Simulation summary

With GGA-PBEsol, we obtain for a sheet of BiSb3Se2Te4 (uniaxially strained by +0.5% along a shortest lattice vector) an electron affinity of 4.47 eV.

With MS2, we obtain for a sheet of MgI2 an electron affinity of 2.49 eV.

Calculations on a sheet of GeP (+0.75% equibiaxial in-plane strain) with r²SCAN+D3(BJ) yield an electron affinity of 3.91 eV.

With HSE06@PBE, we obtain for a sheet of WSe2 an electron affinity of 3.19 eV.

Calculations on a sheet of HfTiS2Se2 (+1.5% uniaxial strain along a shortest lattice vector) with r²SCAN yield an electron affinity of 5.45 eV.

With HSE, we obtain for a sheet of PdPtSe2S2 (+1.6% equibiaxial in-plane strain) an electron affinity of 4.32 eV.

With HSE, we obtain for a sheet of CrBr3 (+1% biaxial strain in its plane) an electron affinity of 4.72 eV.

With PBE+D3(BJ), we obtain for a sheet of BiSb5Te9 an electron affinity of 4.40 eV.

Calculations on a sheet of PbO with GGA-PBEsol yield an electron affinity of 2.18 eV.

Calculations on a sheet of GeSSe with PW91 (remark: doubtful) yield an electron affinity of 5.61 eV.

Calculations on a sheet of WS2 with GGA-PBE yield an electron affinity of 3.91 eV.

With rSCAN, we obtain for a sheet of GeSb2Te4 (remark: doubtful) an electron affinity of 4.21 eV.

Calculations on a sheet of GeInSbTe4 with rSCAN (remark: doubtful) yield an electron affinity of 5.13 eV.

Calculations on a sheet of SnSe2 with HSE yield an electron affinity of 5.05 eV.

With HSE, we obtain for a sheet of NbSI2 an electron affinity of 4.58 eV.

Calculations on a sheet of SnSiS2Se2 with PBEsol+D3(BJ) (remark: doubtful) yield an electron affinity of 5.42 eV.